First-principles data

Calculations on an O atom (neighbours Zn at 2.00 Å (which has 4 O), In at 2.11 Å (5 O), In at 2.19 Å (6 O), In at 2.41 Å (5 O); 3.24 Å from the defect) at an O vacancy (charge 0; the missing O was bonded to 3 In; nearest metals In at 1.7 Å, In at 1.8 Å, In at 2.1 Å, In at 3.5 Å and In at 3.8 Å) in amorphous oxide of In and Zn in the atomic ratio 5:1 (1 eV broadening, energies calibrated against the measured ZnO peak) with r2SCAN with half a core hole (remark: not checked against measurements; a learned potential made the glass; it may ionize in a larger cell) yield a X-ray absorption cross-section σ at O K-edge peak 1 of 4 of 0.98 Mb, an absolute height of the 2nd of 4 peaks in the oxygen K-edge absorption spectrum of 0.85 Mb, an O K-edge XANES peak cross-section (peak 3 of 4) of 0.78 Mb and an O K-edge absorption cross section at the 4th of 4 peaks of 0.45 Mb.
Calculations on Cr on Hf's site in HfZrO4 in Pc (net spin 3 μB at charge -1 and 4 μB at charge -2) with r²SCAN (remark: from an extrapolated curve; such barriers missed their lab check, and real ones can be far lower) yield a classical barrier to electron trapping by the defect in charge state -1, from configuration-coordinate curves of 0.03 eV and a non-radiative electron-capture barrier by Marcus theory, starting from charge state -1 of 0.04 eV.
With r2SCAN+rVV10, we obtain for a freestanding corundum-type Al<sub>2</sub>O<sub>3</sub> (α phase, R-3c) nanosheet with (0001) faces and a thickness of 7 cation layers (2×2 periodicity, unpassivated, Ga substituted for Al at 1 per 78 Å² cell in cation layer 1 from the surface, orientation indexed to a = 4.8 Å, b = 4.8 Å, c = 13.0 Å) (remark: not checked against measurements; the k-mesh can miss a band edge) an ionization energy of the surface near the dopants of 6.60 eV, an ionization potential on the side away from the dopants of 6.64 eV, a surface electron affinity on the side of the slab closer to the dopants of 1.57 eV, an electron affinity of the far surface of 1.60 eV and a calculated E<sub>gap</sub> (counting any surface states) of 5.0 eV.
With r2SCAN ΔSCF on r2SCAN+rVV10 geometries, we obtain for an O atom (bonded to H and C, and to In of the surface; donating an H bond to O) of intact adsorbed EtOH on clean bixbyite In<sub>2</sub>O<sub>3</sub>(111) surface (θ = 0.56 nm⁻²) (remark: not checked against measurements) a ΔE<sub>B</sub>(O 1s) relative to O bonded to H and C in gas-phase EtOH of -0.71 eV, an initial-state part of the O 1s shift (relative to O bonded to H and C in gaseous EtOH) of 1.41 eV and a final-state (screening) part of the O 1s shift (relative to O bonded to H and C in gaseous EtOH) of -2.12 eV.
Calculations on planar-constrained hexagonal h-Al<sub>0.67</sub>Sc<sub>0.33</sub>N with 16.7% of the cations replaced by Y (in-plane lattice fixed to that of wurtzite (0001) at +1% biaxial strain, one Al<sub>24</sub>Sc<sub>16</sub>Y<sub>8</sub>N<sub>48</sub> special quasirandom structure) with r2SCAN+rVV10 (remark: not checked against measurements) yield a cell length a of 3.438 Å and a c lattice parameter of 4.596 Å.
With GGA-PBEsol, we obtain for gold in an interstitial position (Au<sub>i</sub>) in rutile SnO<sub>2</sub> (in the lowest-lying minimum on its diffusion path) (remark: not checked against measurements) a lowest principal value of the elastic dipole tensor for q = +1, E<sub>F</sub> = E<sub>VBM</sub> (positive = expansive) of 11.6 eV, a P<sub>2</sub> (principal elastic dipole components ordered P<sub>1</sub> ≤ P<sub>2</sub> ≤ P<sub>3</sub>, positive = expansive), q = +1, E<sub>F</sub> = E<sub>VBM</sub> of 17.4 eV and an elastic dipole tensor, max. principal value (q = +1, E<sub>F</sub> at VBM, > 0 for expansion) of 30.1 eV.
Calculations on a gain peak (mostly the antisymmetric stretch of H bonded to B and Si) in the infrared difference spectrum (after less before, reacting groups only, field normal to the surface, 20 cm-1 line width) of the step B2H6(g) → BH3* + BH3(g) (at the two atoms of one dimer (bare Si and bare Si)) on otherwise hydrogen-saturated 2×1 silicon (001) surface (simulation cell of 2.4 nm²) with r2SCAN+rVV10 (remark: not checked against measurements; the product may have lower forms) yield an integrated absorption intensity A gained per cell, as for one IR line of equal height of 1.6 km/mol.
Calculations on the reactant complex of the gas-phase ligand exchange PtH2(CH3)Cp + AlH3 → PtH3Cp + AlH2(CH3) (singlet) with ωB97X-D3(BJ) yield an Al–C distance (bond formed in the reaction) of 3.11 Å and a Mayer bond order for the aluminum–carbon bond established in the course of the reaction of 0.04.
With PBEsol on r2SCAN geometries, we obtain for an additional Ag atom in porous low-k organosilicate (SiCOH) containing two CH3 groups for every three Si (average of the lowest-energy sites of the cells) (remark: not checked against measurements; the glass is a bond-switching model; inside a band) an E(2+/+) - E<sub>VBM</sub> of -0.86 eV.
Calculations on C-for-Si substitution at the (131) twin interface in TiSi<sub>2</sub> with the C54 structure (A = 0.73 nm² per solute, unit cell set with c > b > a) with RPBE (remark: not checked against measurements; the solute relaxes over 1 Å off that site) yield a segregation energy from its most stable form, off the lattice sites beside an empty Si site, in bulk TiSi2 (negative if bound) (most stable site) of -1.41 eV.
Calculations on a single Co atom adsorbed on the Al(111) surface at a biaxial tensile strain of 3% with transition-state theory on r2SCAN+rVV10 (remark: not checked against measurements; the adatom is metastable, as it's lower once it enters or rearranges the surface; it's partly embedded in the top layer; the prefactor is assumed, and may be tenfold off) yield a site-to-site jump frequency per path along the easiest direction at 25 °C of 3.4e+07 s⁻¹, a site-to-site jump frequency per path along the easiest direction at 100 °C of 4.9e+08 s⁻¹, a site-to-site jump frequency per path along the easiest direction at 250 °C of 1.1e+10 s⁻¹ and a site-to-site jump frequency per path along the easiest direction at 400 °C of 6.6e+10 s⁻¹.
Calculations on the gallium-vacancy pair (GaZr–VO) in monoclinic ZrO<sub>2</sub> (most stable configuration of each charge state) with r²SCAN (remark: not checked against measurements) yield a relaxation volume of the defect with charge -1, electron chemical potential at the VBM of -0.3 Å^3, a relaxation volume in charge state -1 with the Fermi level at the conduction band minimum of -0.4 Å^3, a rate of change of the formation energy with equibiaxial tensile strain in (001), charge -1, Fermi level at the top of the valence band of 69 meV/% and a dE_f/dε (uniaxial stress ∥ [100], tensile ε > 0, q = -1, E<sub>F</sub> = E<sub>VBM</sub>) of -24 meV/%.
With LC-ωPBE-D3(BJ)/SMD//B3LYP-D4, we obtain for the aqueous cleavage of the Sn-O bond of Sn(OH)3-OSn(OH)2CH3 (a cluster model of a tin-oxo resist) by H2O2 (keeping its O-O bond) (3 additional explicit H₂O, etchant at 1 mol L⁻¹, path starting with binding of the new group at the metal center) (remark: this method missed its lab check; in ωB97M-V/SMD it lies below a neighboring minimum, so is no barrier from that side; includes the metal's uptake of water; the metal may hold too few waters; forms with a further bridge, which can be much lower, were left out) a relative free energy of the second transition structure (H transfer) at 25 °C, with the sum of the isolated reactants set to zero of -42.7 kJ/mol.
Calculations on Y,Cl-codoped polar orthorhombic ZrO<sub>2</sub> (Pca2₁) with Y on 6.25% of cation sites and Cl on 3.12% of anion sites (0 GPa, one Zr<sub>30</sub>Y<sub>2</sub>O<sub>62</sub>Cl<sub>2</sub> quasirandom supercell, spatially uniform +P to −P switching, tetragonal pathway) with GGA-PBEsol (remark: not checked against measurements) yield an energy barrier to polarisation reversal, ΔE<sub>b</sub> of 63.0 meV per formula unit, a reaction energy of polarization switching, E<sub>final</sub> − E<sub>initial</sub>, without dopant rearrangement of 3.7 meV per formula unit and a c-axis spontaneous polarization, half the polarization change on switching of 52.0 μC/cm².
With r2SCAN+rVV10//rev-vdW-DF2, we obtain for SiCl<sub>4</sub>_ad on the NiSi(111) facet terminated by both Ni and Si in the presence of 7.8 preadsorbed nickel atoms per nm² (A = 1.16 nm²) (remark: the same calculation in rev-vdW-DF2 missed its lab check on clean surfaces; it binds differently on the clean surface) an adsorption energy difference from the bare surface (positive if weaker) of -0.68 eV.
Calculations on a technetium dopant on a silicon site (TcSi) in β-Si<sub>3</sub>N<sub>4</sub> (spin-polarized, total moment 3 μB at charge state -4 and 2 μB at charge state -5) with HSE (remark: one charge is never the lowest (negative U); an unsure charge correction) yield a generalized coordinate change ΔQ, charge states -4/-5 of 1.40 amu^½ Å and a maximum atomic displacement between charge states -4 and -5 of 0.12 Å.
With DD-r2SCAN, we obtain for a calcium dopant on an yttrium site (CaY) in cubic Y<sub>2</sub>O<sub>3</sub> in Ia-3 (at the Y site with 6 O neighbors (average distance 2.28 Å), spin moment 1 μB in the 0 charge state and 0 μB in the -1 charge state) (remark: the same atoms are lower as another defect; the host also self-traps holes; such values missed their lab check) a vertical photoionization energy for hole emission from charge state 0 of 2.75 eV.
Calculations on V_O near the interfaces of SiO<sub>2</sub> on polar-terminated GaN (1.1 Å into the amorphous SiO2 from interface 2, the N face, (000-1), of GaN against SiO2, total charge 0, reaction: Si-Si + HF → Si-F + H-Si) with RPBE + transition-state theory with a kT/h prefactor (remark: one path at one site in one model; more than one step, with one saddle converged; not checked against measurements) yield a log10 of the zero-point-energy-corrected forward reaction frequency in Hz (s⁻¹) at 125 °C of -11.4, a log10 of the zero-point-energy-corrected forward reaction frequency in Hz (s⁻¹) at 400 °C of -1.2, a log10 k<sub>r</sub> (s⁻¹, ZPE-corrected, T = 125 °C) of -5.4 and a log10 k<sub>r</sub> (s⁻¹, ZPE-corrected, T = 400 °C) of 2.3.
With PBEsol on r2SCAN geometries, we obtain for F on O's site (1.9 Å into the amorphous ZrO2 from the electrode's outer plane; nearest its centre are F at 0.0 Å, Ti at 2.1 Å and Zr at 2.2 Å) in a stack of amorphous ZrO<sub>2</sub> sandwiched between TiN(001) electrodes with 5.2 additional O atoms/nm² (remark: atoms' shifts narrowly missed their lab check; one small model of the interface) an average initial-state N 1s BE shift due to the defect for 2 atoms 2.9 Å from its center of 0.07 eV, an initial-state O 1s XPS shift produced by the defect at a single atomic site 2.9 Å from its center of 0.06 eV, an initial-state O 1s XPS shift produced by the defect at a single atomic site 3.0 Å from its center of 0.04 eV, an average initial-state N 1s BE shift due to the defect for 2 atoms 3.0 Å from its center of 0.07 eV, an initial-state O 1s XPS shift produced by the defect at a single atomic site 3.2 Å from its center of 0.04 eV and an initial-state Ti 2p XPS shift produced by the defect at a single atomic site 3.4 Å from its center of 0.06 eV.
Calculations on the reaction AlH(CH3)2* → AlH(CH3)* + CH3* on Al-terminated θ-CuAl2(001) precovered with 1.1 iPr-amd per nm² (1.83 nm² cell, iPr-amd: N,N'-diisopropylacetamidinate) with optB88-vdW//rev-vdW-DF2 (remark: this method puts whole depositions too far uphill) yield a reaction energy at infinite separation of the adsorbed species of -0.02 eV.
With GGA-PBEsol, we obtain for a 5-atom Re cluster on Ta(110) (lowest form found, unreacted with the surface) (remark: the same calculation in r2SCAN+rVV10 missed its lab check) a cluster binding energy per atom vs. separated adatoms on the surface (positive = bound) of 0.30 eV, an adatom detachment energy (one atom, final state an isolated adatom) of 0.53 eV, an E/atom above the bulk metal of 0.87 eV, a cohesive energy per atom of the adsorbed cluster, including its bonding to the surface, vs. free atoms (positive = bound) of 7.92 eV and an energy to split into supported clusters of 3 and 2 atoms of 1.10 eV.
With harmonic transition-state theory on rev-vdW-DF2, we obtain for the reaction HCl* → Cl* + H* on Rh(211) precovered with 5.6 Cl per nm² (1.07 nm² cell) (remark: this method missed its lab check on clean surfaces' barriers; any barrier to entering the layer is left out) a common logarithm of the reaction probability per surface collision from the gas phase at 300 °C, layer blocking not included of 0.0.
With r2SCAN on HSE06 geometries, we obtain for the gallium-copper pair (Ga<sub>Al</sub>–Cu<sub>i</sub>) in sapphire (Al<sub>2</sub>O<sub>3</sub>) (charge 0, spin 1/2, about C3 symmetry, nucleus: Al with 6 O at 1.84 to 1.99 Å, 3.35 Å from the atom with the most spin, mean of 3 alike) (remark: this charge is never the stable one; the sign means little, as η is near 1) an e²qQ/h of ²⁷Al of -2.47 MHz.
Calculations on the reaction Zn-O + H2 → Zn-H + H-O of one molecule with one Zn-O bond in vitreous ZnSnO<sub>3</sub> (one typical bond of length 2.06 Å, attacked Zn linked to 5 O, leaving O linked to 2 Sn and 2 Zn making 104°, 109° and 110° with the bond, molecule in place, unreacted) with r2SCAN+rVV10 (remark: a learned potential made the glass) yield a distance between the attacked Zn and the leaving O of 2.06 Å, a d(Zn–H) between the attacked atom and the attacking atom from the molecule of 2.16 Å, a distance between the molecule's attacking and transferred hydrogen atoms of 0.75 Å and an O(leaving)–H(transferred) distance of 2.34 Å.
With LAK on r2SCAN geometries, we obtain for an O atom (bonded to 2 Ga and 1 Zn; 2.33 Å from the defect) at interstitial H (charge -1; as a hydroxyl; nearest metals Ga at 2.4 Å, Ga at 2.6 Å, Zn at 2.7 Å, Ga at 2.8 Å and Ga at 2.8 Å) in amorphous Ga-Zn oxide (Ga:Zn = 1:1) (remark: such values missed their lab check; a learned potential made the glass; metals trap two of the electrons) a nuclear quadrupole coupling constant C_Q of ¹⁷O of 4.04 MHz.
Calculations on an N atom (bonded to 2 C and Hf, and to Mo of the surface; one of 2 alike) of intact adsorbed HfCp(NMe2)3 on Mo(110)-(2×1) with 0.5 ML of O in threefold hollow sites (θ = 0.89 nm⁻²) with PBEsol ΔSCF on r2SCAN+rVV10 geometries (remark: not checked against measurements; at best metastable, as a reacted form is lower) yield a core-level N 1s binding-energy shift (relative to N bonded to 2 C and Hf in gaseous HfCp(NMe2)3, a mean over 3 such atoms, after adding the adsorbate-free surface's work function) of 0.38 eV.
Calculations on an O atom (bonded to 3 In and 1 Zn; 3.08 Å from the defect) at interstitial H (charge +1; as a hydroxyl; nearest metals Zn at 2.4 Å, Zn at 2.5 Å, In at 2.6 Å, In at 2.9 Å and Zn at 2.9 Å) in amorphous oxide of In and Zn in the atomic ratio 1:3 with r²SCAN (remark: such values missed their lab check; a learned potential made the glass; includes a lasting rearrangement of the glass) yield a nuclear quadrupole coupling constant C_Q of ¹⁷O of 2.37 MHz and an electric-field-gradient (EFG) asymmetry η of 0.76.
With LC-ωPBE-D3(BJ)/SMD//B3LYP-D4, we obtain for neutral aqueous hydrolysis of Si(OH)<sub>3</sub>–OSi(OH)<sub>2</sub>F (a cluster mimicking SiO<sub>2</sub>) at the Si–O bond (neat H₂O, associative path, 3 added explicit H₂O) (remark: this method missed its lab check) a ΔG‡ at 25 °C (maximum rise in G from the reactants or any prior minimum) of 73.4 kJ/mol and a log10 of the pseudo-first-order Eyring rate constant per bond in s⁻¹ at 25 °C in pure water of -0.1.
With r²SCAN, we obtain for cubic RuSi in Pm-3m (relaxed shear on the (110) plane in the [001] direction at a fixed hydrostatic pressure of −2 GPa, stress and strain measured from equilibrium at that pressure) (remark: past the first instability in r2SCAN) a bond distance r_Ru–Si (bond with the largest elongation, shear strain 14%) of 2.742 Å, a bond distance r_Ru–Si (bond with the largest elongation, shear strain 17.5%) of 2.811 Å, a bond distance r_Ru–Si (bond with the largest elongation, shear strain 21%) of 2.883 Å, a bond distance r_Ru–Si (bond with the largest elongation, shear strain 24.5%) of 2.957 Å, a bond distance r_Ru–Si (bond with the largest elongation, shear strain 28%) of 3.031 Å and a bond distance r_Ru–Si (bond with the largest elongation, shear strain 31.5%) of 3.105 Å.
Calculations on an O atom (bonded to 1 In and 3 Zn; 3.77 Å from the defect) at interstitial H (charge +1; as a hydroxyl; nearest metals Zn at 2.3 Å, Zn at 2.4 Å, Zn at 2.5 Å, Ga at 2.8 Å and Zn at 2.8 Å) in amorphous In-Ga-Zn oxide (In:Ga:Zn = 1:3:6) with HSE06 on r2SCAN geometries (remark: such values missed their lab check; a learned potential made the glass) yield a nuclear quadrupole coupling constant C_Q of ¹⁷O of 4.73 MHz.
Calculations on the aluminum-boron pair (AlSi–BC) in 3C-SiC in F-43m (3C polytype, q = -1, S = 1/2, near-C3v symmetry) with PBEsol on HSE06 geometries yield a total aluminum spin population of 0.13 electrons, a total boron spin population of 0.41 electrons, a total carbon spin population of 0.35 electrons and a total silicon spin population of 0.10 electrons.
With optB88-vdW//rev-vdW-DF2, we obtain for Al(CH<sub>3</sub>)<sub>2</sub>Cl(ads) → Al(CH<sub>3</sub>)<sub>2</sub>(ads) + Cl(ads) on acac-precovered (2.5 nm⁻²) Al/Sc-terminated Al<sub>3</sub>Sc(111) (2.03 nm² cell, acac: acetylacetonate) (remark: the same calculation in rev-vdW-DF2 missed its lab check on clean surfaces' barriers; the barrier may be too high, as the path starts above the reactants' lowest state) an E<sub>TS</sub> − E<sub>IS</sub>, with the adsorbed reactant as initial state of 0.79 eV and a transition-state energy referenced to the vapour-phase reactant of -0.69 eV.